Calculated properties

[transition-state theory on r2SCAN+rVV10] amorphous SiO2 surface bearing 4.1 OH groups per nm², bis(cyclopentadienyl)ruthenium adsorbed on a full inhibitor layer of bis(dimethylamino)dimethylsilane (bound by SiMe2(NMe2)2 + H* → SiC4H12N* + C2H7N; 2.1 per nm²), surface cell area 1.45 nm² (remark: not checked against measurements; one patch of a glass that a learned potential made; the slab has a lower form; with estimated vibrations): Arrhenius activation energy of molecular desorption at 250 °C = 0.60 eV, log₁₀ of the Arrhenius prefactor for desorption of the intact molecule, in s⁻¹, at 250 °C = 16.3, log10[k_des,mol (s⁻¹)] at 150 °C = 9.1, log10[k_des,mol (s⁻¹)] at 250 °C = 10.5, log10[k_des,mol (s⁻¹)] at 350 °C = 11.4